Calculated properties

Compound	Space group	System	Theory	Result
orthorhombic Ga2AlN2P	Imm2, no. 44	-	HSE06 hybrid DFT	d_max from Ga to its first coordination shell 2.019 angstrom
monoclinic InGaSe2Te	Cm, no. 8	biaxially strained by -1.5% in the (001) plane	r2SCAN+D3(BJ)	d_max from Ga to its first coordination shell 2.626 angstrom; ε⊥ (normal to the (001) plane) 0.903 %
Ga4AlAs3N2	C2	at 12 GPa	HSE06 hybrid DFT	d_max from Ga to its first coordination shell 1.956 angstrom; change in cell volume -8.810 %
BiGaO3	Pcca	-1.2% uniaxial strain along [001]	r2SCAN meta-GGA	d_max from Ga to its first coordination shell 1.867 angstrom; mean transverse strain ε_trans 0.302 %
In5GaAs3PSb2	P1	-	r2SCAN meta-GGA	d_max from Ga to its first coordination shell 2.511 angstrom
orthorhombic GaAl4PAs4	Imm2, no. 44	at 3 gigapascals	r2SCAN meta-GGA	d_max from Ga to its first coordination shell 2.427 angstrom; change in cell volume -3.509 %
monoclinic Ga3AlPSb3	Cm, no. 8	biaxially strained by -2% in the (010) plane	r2SCAN meta-GGA	d_max from Ga to its first coordination shell 2.653 angstrom; ε⊥ (normal to the (010) plane) 1.230 %
CdInGaSe2Te2	C2	at 2 GPa	r2SCAN meta-GGA	d_max from Ga to its first coordination shell 2.602 angstrom; change in cell volume -5.532 %
Rh2O3(II)-type Ga2O3	-	biaxially strained by +0.5% in the (010) plane	HSE06 hybrid DFT	d_max from Ga to its first coordination shell 2.143 angstrom; ε⊥ (normal to the (010) plane) -0.362 %
orthorhombic GeGa2O4	Ama2, no. 40	biaxially strained by -2% in the (010) plane	r2SCAN meta-GGA	d_max from Ga to its first coordination shell 1.884 angstrom; ε⊥ (normal to the (010) plane) 1.694 %
Ag2Ga2SSe3	C2	-0.8% biaxial strain in the (001) plane	HSE06 hybrid DFT	d_max from Ga to its first coordination shell 2.421 angstrom; ε⊥ (normal to the (001) plane) 0.883 %
orthorhombic In2Ga4PAs5	Pmm2, no. 25	uniaxial strain ε = -3.6% along [001]	HSE06 hybrid DFT	d_max from Ga to its first coordination shell 2.469 angstrom; mean transverse strain ε_trans 1.209 %